Simulation summary

Crystal, Symmetry, Case, Method, Formation energy [eV atom⁻¹]
tetragonal CrV4N5, No. 87, -, SevenNet-l3i5 (machine-learned potential), -0.93
orthorhombic Sn4Cu4PdAu3, No. 38, -, DFT-PBEsol, -0.17
SrCaRe2Bi4, P4mm, -, DFT-PBE, 0.10
trigonal ordered Mg0.25Zn0.75S, No. 156, -, DFT-PBEsol, -0.96
tetragonal La2AsF2Cl, No. 99, -, DFT-PBE, -2.80
orthorhombic SnCuPd2, No. 25, -, vdW-DF-cx, -0.33
ReWS4, -, free-standing 2D crystal, PET-OMat-S (machine-learned potential), -0.61
orthorhombic ordered Sn0.5Si0.5O2, No. 51, -, DFT-r2SCAN, -2.14